Calculated properties

| crystal | space group | case | method | QTAIM charge of a single In atom 3.9 Å away from the defect centre [e] | mean Bader charge per atom for 2 O atoms lying 4.2 Å from the defect center [e] |
|---|---|---|---|---|---|
| bixbyite In2O3 | Ia-3 | Li on In's site, charge 0, on the In site with 6 O at 2.13 to 2.23 Å | r²SCAN | 1.93 | -1.27 |